{"compound": "indium gallium sulfide InGaS3", "space_group": "R3m", "method": "r2SCAN+rVV10", "m_e* [m0]": 0.21}
{"compound": "Na3Li4Cu10", "space_group": "P4/mmm", "method": "r2SCAN", "density [g/cc]": 4.12, "energy relative to competing phases [meV per atom]": 64, "DOS at E_F [per eV per atom]": 0.35}
{"compound": "calcium zirconium tantalum nitride CaZrTaN3", "space_group": "P3m1", "method": "r2SCAN", "total magnetic moment per atom [μB/atom]": 0.00}
{"compound": "K2TeBr2Cl4", "space_group": "I4/m", "method": "r2SCAN+rVV10", "total magnetic moment per atom [μB/atom]": 0.00}
{"compound": "rubidium uranium titanium oxide Rb2UTiO6", "space_group": "R3m", "method": "HSE06, on the structure from r2SCAN", "electronic contribution to the relative permittivity at the HSE06 level": 5.08}
{"compound": "LaSbSe", "space_group": "P4/nmm", "method": "rev-vdW-DF2", "formation energy per atom [eV atom⁻¹]": -1.56}
{"compound": "Na-Rh-In compound NaRhIn2", "space_group": "Cmcm", "method": "r2SCAN", "formation energy per atom [eV atom⁻¹]": -0.31}
{"compound": "Sc-Nb-Al compound ScNb2Al", "space_group": "Fm-3m", "method": "r2SCAN+rVV10", "cell volume per atom [Å3/atom]": 18.5}
{"compound": "TlSH", "space_group": "P2_1/m", "method": "r2SCAN+rVV10", "formation energy per atom [eV atom⁻¹]": -0.29}
{"compound": "hafnium tantalum lead telluride HfTaPb5Te", "space_group": "P4/nmm", "system": "wavelength: 633, thickness: 10", "method": "r2SCAN+rVV10, for the best-conducting or the mean polarisation", "lowest plasmon energy (best-conducting or mean polarization) [eV]": 14.65}
{"compound": "Sr-Pt compound Sr2Pt", "space_group": "R-3m", "method": "PBEsol", "formation energy per atom [eV atom⁻¹]": -0.56}
{"compound": "sodium strontium phosphide Na20Sr6P3", "space_group": "P-3", "method": "r2SCAN", "formation energy per atom [eV atom⁻¹]": -0.26}